Calculated properties

| crystal | case | method | remark | result |
|---|---|---|---|---|
| a-InGaZnO (In:Ga:Zn = 4:1:1) | Zn atom (bonded to 4 O; 2.02 Å from the defect) at an O vacancy holding one H (charge -1; as H on metal; the missing O was bonded to 2 In, 1 Ga and 1 Zn; nearest metals Zn at 2.0 Å, In at 2.2 Å, In at 2.3 Å, Ga at 2.5 Å and Ga at 3.3 Å) | LAK on r²SCAN geometries | such values missed their lab check; a learned potential made the glass; it may ionize in a larger cell; metals trap two of the electrons, and in HSE06 such forms are almost never as stable as charge +1 | electric quadrupole interaction constant C_Q(⁶⁷Zn) -32.0 MHz |
| F-terminated m-HfO₂(-111) (18.3 F nm⁻²) | surface F atom (bonded to Hf; 0.4 Å below the adsorbate-free surface's top heavy atom; one of 2 alike) beside intact adsorbed acetone, surface coverage 0.76 nm⁻² | HSE06 ΔSCF on r²SCAN+rVV10 geometries | its lab check passed, but had no case like this; the surface is metastable, as it has a lower form; a bond of the surface opens | BE(F 1s) relative to E_vac of the surface prior to adsorption (single-line experimental calibration) 691.17 eV |
| low-density amorphous structure of InGaZnO₄ at 5.24 grams per cubic centimetre | In atom (bonded to 5 O; to 6 O without the defect; 2.57 Å from the defect) at an O vacancy (charge +2; the missing O was bonded to 1 In and 2 Ga; nearest metals Ga at 2.0 Å, In at 2.6 Å, Zn at 2.8 Å, Ga at 2.8 Å and Ga at 3.2 Å) | DFT-r2SCAN | not checked against measurements; a learned potential made the glass; includes a lasting rearrangement of the glass; without the cell's charged background, about 0.2 eV higher per unit of positive charge; with the core hole its sign may differ | initial-state In 1s core-level binding energy shift relative to the In average in the defect-free film -0.03 eV; initial-state indium 1s core-electron binding energy minus that of the same atom without the defect 0.19 eV |
| reaction ScBr3* + Al* → ScBr2* + AlBr* on Al/Sc-terminated Al3Sc(111) precovered with 16.4 Al per nm² | surface cell area 1.16 nm² | rev-vdW-DF2 | this method missed its lab check on clean surfaces' barriers; the surface itself rearranges; the layer rearranges into a lower form than its reference; an adsorbed state may be short-lived | E_act vs. separately adsorbed reactants 0.59 eV |
| amorphous gallium zinc oxide with an atomic Ga:Zn ratio of 1:2 | O atom (bonded to 1 Ga and 2 Zn at 1.81 to 1.96 Å), defect-free quenched configuration #6 | r²SCAN with semicore states | such values missed their lab check; a learned potential made the glass | ¹⁷O C_Q 3.66 MHz |
| gas-phase ion-pair formation e⁻ + SnCl3(SMe) → SnCl3⁻ + SMe⁺ (rearranged) + e⁻ | - | CCSD(T)//ωB97X-D3(BJ) | not checked against measurements | thermodynamic energy threshold E_thr at 0 K 6.56 eV |
| interstitial Ag atom in sp²-bonded a-BN | in the +1 charge state, mean over the most stable site of each cell | DFT-r2SCAN | this method missed its lab check; the glass is a bond-switching model | distance between Ag and the closest atom 2.18 Å |
| aqueous [Cu(C₆H₁₂NO₄)(H₂O)₂]⁺ ion | distorted octahedral, doublet, ligand bound by 2 alcohol OH, 1 amine N and 1 carboxyl O, protonated at coordinated alcohol O ×2; ligand, in any protonation state: bicinate | B3LYP-D4/C-PCM with no outer waters | - | copper–carboxyl oxygen bond length 1.949 Å; length of the bond between Cu and the amine N of the ligand 2.063 Å; bond length from Cu to the ligand's alcohol OH 2.384 Å; shortest bond distance between copper and an aqua ligand 2.037 Å; longest Cu–O(H2O) bond 2.060 Å |
| amorphous indium zinc oxide with an atomic In:Zn ratio of 5:1 | In atom (bonded to 5 O at 2.05 to 2.21 Å), defect-free quenched configuration #7 | r²SCAN with semicore states | such values missed their lab check, which had only other elements; a learned potential made the glass; the sign means little, as η is near 1 | ¹¹⁵In quadrupolar coupling constant C_Q -142 MHz |
| distorted cubic TaN(100) without adsorbates | N atom (bonded to 2 C and Zr, and to Ta of the surface; N-C 1.47 to 1.48 Å, N-Zr 2.33 Å, N-surface Ta 2.33 Å; one of 2 alike) of intact adsorbed Zr(NEtMe)4, surface coverage 0.65 nm⁻² | r²SCAN ΔSCF on r²SCAN+rVV10 geometries | not checked against measurements; the thin slab distorts; the surface is metastable, as it has a lower form; the slab is probably too thin, so it may be 0.4 eV off | initial-state part of the N 1s shift (relative to N bonded to 2 C and Zr in gaseous Zr(NEtMe)4, after adding the adsorbate-free surface's work function) 1.55 eV |
| 4H-SiC | Ru interstitial, net spin moment: 1 μB for charge +1, 0 μB for charge 0, metastable defect configuration for charge 0 | HSE06 + one-dimensional multiphonon theory | one charge is never the lowest (negative U); a lower electronic state was found; the carrier changes its orbital on the way; from an extrapolated curve; near or past the s-wave limit, so it only shows fast capture; such values missed their lab check badly, and real capture can be far faster | σn(T = 300 K) for direct multiphonon capture of an electron at a defect of charge +1 4.2e-14 cm²; σn(T = 150 K) for direct multiphonon capture of an electron at a defect of charge +1 8e-14 cm²; electron capture coefficient Cn at 300 K by direct multiphonon capture, initial charge state +1 8.3e-07 cm³/s; local Arrhenius activation energy of the electron-capture cross-section σn at about 300 K, trap charge +1 before capture -0.03 eV |
| I_S-doped cubic ZnS (F-43m) at 1.56% S-site occupancy (4.0×10^20 cm^-3) | periodic dopants in charge state q = 0, undoped lattice parameters from r2SCAN, w/o SOC | DFT-r2SCAN | not checked against measurements | EF − E_CBM of the pure host at equal electron concentration with a homogeneous compensating background charge 0.733 eV |